Crystal	Case	Functional	Remark	Result
amorphous indium gallium oxide with an atomic In:Ga ratio of 1:2	Ga atom (bonded to 4 O; 3.89 Å from the defect) at interstitial H (charge -1; as H on metal; nearest metals Ga at 1.7 Å, In at 1.9 Å, In at 2.4 Å, Ga at 2.9 Å and Ga at 3.4 Å)	LAK on r2SCAN geometries	such values missed their lab check; a learned potential made the glass; usually not the lowest form at this charge; the sign means little, as η is near 1	nuclear quadrupole coupling constant C_Q of ⁷¹Ga -11.9 MHz
amorphous In-Ga-Zn oxide (In:Ga:Zn = 2:3:1)	Ga atom (bonded to 5 O; 3.91 Å from the defect) (the higher in coupling of 2 such) at an O vacancy holding two H (charge +2; as one H on metal and a hydroxyl; the missing O was bonded to 1 In and 2 Ga; nearest metals Ga at 1.9 Å, In at 2.1 Å, Ga at 2.5 Å, In at 3.1 Å and Ga at 3.5 Å)	LAK on r2SCAN geometries	such values missed their lab check; a learned potential made the glass	nuclear quadrupole coupling constant C_Q of ⁷¹Ga 18.6 MHz
amorphous Ga-Zn oxide (Ga:Zn = 5:1)	Ga atom (bonded to 4 O at 1.78 to 1.89 Å), defect-free, quenched sample 6	LAK on r2SCAN geometries	such values missed their lab check; a learned potential made the glass	nuclear quadrupole coupling constant C_Q of ⁷¹Ga -16.9 MHz
amorphous gallium zinc oxide with an atomic Ga:Zn ratio of 2:1	Ga atom (bonded to 4 O; 3.11 Å from the defect) at interstitial H (charge +1; as a hydroxyl; nearest metals Zn at 2.3 Å, Ga at 2.4 Å, Zn at 2.8 Å, Ga at 3.0 Å and Ga at 3.1 Å)	DFT (r2SCAN)	such values missed their lab check; a learned potential made the glass; the sign means little, as η is near 1	nuclear quadrupole coupling constant C_Q of ⁷¹Ga 15.3 MHz; EFG asymmetry parameter η 0.97
amorphous indium gallium oxide with an atomic In:Ga ratio of 2:1	Ga atom (bonded to 5 O; 3.34 Å from the defect) at interstitial H (charge -1; as H on metal; nearest metals In at 1.9 Å, In at 1.9 Å, Ga at 2.6 Å, In at 3.2 Å and Ga at 3.3 Å)	DFT (r2SCAN)	such values missed their lab check; a learned potential made the glass; usually not the lowest form at this charge; includes a lasting rearrangement of the glass	nuclear quadrupole coupling constant C_Q of ⁷¹Ga -23.5 MHz; EFG asymmetry parameter η 0.33
amorphous gallium zinc oxide with an atomic Ga:Zn ratio of 1:1	Ga atom (bonded to 4 O; 3.54 Å from the defect) at an O vacancy holding one H (charge +1; as H on metal; the missing O was bonded to 1 Ga and 2 Zn; nearest metals Zn at 1.6 Å, Zn at 1.9 Å, Ga at 2.8 Å, Ga at 3.2 Å and Ga at 3.4 Å)	LAK on r2SCAN geometries	such values missed their lab check; a learned potential made the glass; includes a lasting rearrangement of the glass	nuclear quadrupole coupling constant C_Q of ⁷¹Ga -14.0 MHz
amorphous indium gallium oxide with an atomic In:Ga ratio of 1:5	Ga atom (neighbours O at 1.86, 1.89, 1.92 and 2.04 Å; H at 1.82 Å; nearest metal Ga at 3.05 Å; 1.82 Å from the defect) at an O vacancy holding one H (charge -1; as H on metal; the missing O was bonded to 3 Ga; nearest metals Ga at 1.9 Å, Ga at 2.1 Å, Ga at 2.2 Å, Ga at 3.2 Å and Ga at 3.3 Å)	DFT (r2SCAN)	such values missed their lab check; a learned potential made the glass; metals trap two of the electrons, and in HSE06 such forms are almost never as stable as charge +1	nuclear quadrupole coupling constant C_Q of ⁷¹Ga -17.0 MHz; EFG asymmetry parameter η 0.73
amorphous In-Ga-Zn oxide (In:Ga:Zn = 1:3:2)	Ga atom (bonded to 4 O; 2.87 Å from the defect) at an O vacancy holding one H (charge -1; as H on metal; the missing O was bonded to 2 Ga and 1 Zn; nearest metals Ga at 1.6 Å, Zn at 1.7 Å, Ga at 1.9 Å, Ga at 2.9 Å and Zn at 3.4 Å)	HSE06 on r2SCAN geometries	such values missed their lab check; a learned potential made the glass; it may ionize in a larger cell; metals trap two of the electrons, and in HSE06 such forms are almost never as stable as charge +1	nuclear quadrupole coupling constant C_Q of ⁷¹Ga 23.0 MHz
amorphous phase of In-Ga-Zn-O with 1:1:2 cation stoichiometry	Ga atom (neighbours O at 1.84, 1.85 and 1.88 Å; H at 1.52 Å; nearest metal In at 2.94 Å; 1.52 Å from the defect) at an O vacancy with one H 3.7 Å away (charge -1; as H on metal; the missing O was bonded to 2 Ga and 1 Zn; the metals nearest to the vacant site are Zn at 1.4 Å, In at 1.9 Å, Zn at 2.3 Å, Ga at 3.0 Å and Zn at 3.3 Å)	LAK on r2SCAN geometries	such values missed their lab check; a learned potential made the glass; metals trap two of the electrons, and in HSE06 such forms are almost never as stable as charge +1	nuclear quadrupole coupling constant C_Q of ⁷¹Ga -29.3 MHz; EFG asymmetry parameter η 0.77
amorphous phase of In-Ga-Zn-O with 1:3:6 cation stoichiometry	Ga atom (bonded to 4 O; 3.68 Å from the defect) at an O vacancy holding one H (charge +1; as H on metal; the missing O was bonded to 1 Ga and 2 Zn; nearest metals Zn at 1.8 Å, Ga at 1.8 Å, Ga at 2.8 Å, Zn at 2.9 Å and Zn at 3.4 Å)	HSE06 on r2SCAN geometries	such values missed their lab check; a learned potential made the glass	nuclear quadrupole coupling constant C_Q of ⁷¹Ga 17.4 MHz
amorphous In-Ga oxide (In:Ga = 1:1)	Ga atom (bonded to 5 O at 1.86 to 2.17 Å), defect-free, quenched sample 8	r2SCAN with semicore states	such values missed their lab check; a learned potential made the glass	nuclear quadrupole coupling constant C_Q of ⁷¹Ga -16.6 MHz
amorphous Ga2O3	Ga atom (bonded to 4 O; 3.49 Å from the defect) at interstitial H (charge +1; as a hydroxyl; nearest metals Ga at 2.4 Å, Ga at 2.4 Å, Ga at 2.6 Å, Ga at 2.7 Å and Ga at 3.4 Å)	DFT (r2SCAN)	such values missed their lab check; a learned potential made the glass	nuclear quadrupole coupling constant C_Q of ⁷¹Ga 26.3 MHz; EFG asymmetry parameter η 0.16
amorphous phase of In-Ga-Zn-O with 3:2:1 cation stoichiometry	Ga atom (neighbours O at 1.81, 1.85, 1.98 and 2.30 Å; H at 1.66 Å; nearest metal In at 3.26 Å; 1.66 Å from the defect) at an O vacancy holding one H (charge -1; as H on metal; the missing O was bonded to 2 In, 1 Ga and 1 Zn; nearest metals Zn at 1.8 Å, Ga at 2.0 Å, In at 2.2 Å, In at 2.6 Å and In at 3.3 Å)	HSE06 on r2SCAN geometries	such values missed their lab check; a learned potential made the glass; it may ionize in a larger cell; metals trap two of the electrons, and in HSE06 such forms are almost never as stable as charge +1; includes a lasting rearrangement of the glass	nuclear quadrupole coupling constant C_Q of ⁷¹Ga -22.1 MHz; EFG asymmetry parameter η 0.78
amorphous gallium zinc oxide with an atomic Ga:Zn ratio of 1:5	Ga atom (with a share of the trapped electrons; neighbours O at 1.88, 1.89 and 1.97 Å; nearest metal Zn at 2.38 Å; 4.63 Å from the defect) at an O vacancy holding one H (charge -1; as H on metal; the missing O was bonded to 1 Ga and 3 Zn; nearest metals Ga at 1.7 Å, Zn at 1.8 Å, Zn at 2.3 Å, Zn at 2.6 Å and Zn at 3.1 Å)	HSE06 on r2SCAN geometries	such values missed their lab check; a learned potential made the glass; it may ionize in a larger cell; metals trap two of the electrons, and in HSE06 such forms are almost never as stable as charge +1	nuclear quadrupole coupling constant C_Q of ⁷¹Ga -26.4 MHz; EFG asymmetry parameter η 0.85
amorphous phase of In-Ga-Zn-O with 1:4:1 cation stoichiometry	Ga atom (bonded to 4 O; 3.84 Å from the defect) at interstitial H (charge +1; as a hydroxyl; nearest metals Zn at 2.4 Å, In at 2.7 Å, In at 2.8 Å, Zn at 2.9 Å and Ga at 3.2 Å)	LAK on r2SCAN geometries	such values missed their lab check; a learned potential made the glass	nuclear quadrupole coupling constant C_Q of ⁷¹Ga 12.9 MHz
a-InGaZnO₄ cooled at a rate of 3 × 10¹² K/s	Ga atom (bonded to 4 O; 2.87 Å from the defect) at interstitial H (charge -1; as a hydroxyl; nearest metals Zn at 2.5 Å, In at 2.6 Å, In at 2.7 Å, In at 2.7 Å and In at 2.7 Å)	LAK on r2SCAN geometries	such values missed their lab check; a learned potential made the glass; metals trap two of the electrons, and in HSE06 such forms are almost never as stable as charge +1; includes a lasting rearrangement of the glass	nuclear quadrupole coupling constant C_Q of ⁷¹Ga -10.0 MHz